Simulation summary

* hexagonal lanthanum oxide in P-3m1, O self-interstitial next to Hf at the La position (O_{i}–Hf_{La}), minimum-energy configuration at every charge state: DFT-r2SCAN (remark: the supercell may bias an open shell's anisotropy; not checked against measurements) lowest of the three principal elastic dipole components, charge +2, Fermi level pinned to the VBM (positive = lattice dilation) -3.3 eV, P2 (principal elastic dipole components ordered P1 ≤ P2 ≤ P3, positive = expansive), q = +2, EF = E_VBM 1.9 eV, elastic dipole tensor, max. principal value (q = +2, EF at VBM, > 0 for expansion) 10.1 eV
* distorted form of the adsorbate-free c-TaN(100) surface, surface N atom (bonded to 5 Ta, and to Mo of the adsorbate; 0.6 Å below the adsorbate-free surface's top heavy atom) beside intact adsorbed MoCl5, adsorbed at an areal density of 0.65/nm²: RPBE ΔSCF on r2SCAN+rVV10 geometries (remark: its lab check passed, but had no case like this; the thin slab distorts; the surface is metastable, as it has a lower form; may be in another magnetic state; the slab is probably too thin, so it may be 0.4 eV off) BE(N 1s) relative to the Fermi edge with single-line experimental calibration 398.01 eV, ΔBE(N 1s) vs. the substrate peak -0.44 eV
* wurtzite aluminum nitride, Al vacancy next to B at the Al position (VAl–BAl), charge -1, spin 1, about C1 symmetry, nucleus: Al with 4 N at 1.87 to 1.95 Å, 1.95 Å from the atom with the most spin: DD-PBE0 on HSE06 geometries (remark: the sign means little, as η is near 1) e²qQ/h of ²⁷Al 5.92 MHz
* amorphous Al2O3 on β-Ga2O3(-201), O atom (bonded to 3 Al at 1.75 to 1.89 Å; 4.4 Å from the defect's centre; 1.0 Å into the amorphous Al2O3 from the interface) at an O vacancy (charge +2; 1.0 Å into the amorphous Al2O3 from the interface) in a stack: HSE06 ΔSCF (remark: atoms' shifts narrowly missed their lab check; one small model of the interface; the glass has partly ordered) XPS binding-energy shift of O 1s from the same atom's defect-free value 1.47 eV